Zr2Si3C3Sn2 (R3m, #160) / PBE / cell volume per atom: 17 A^3/atom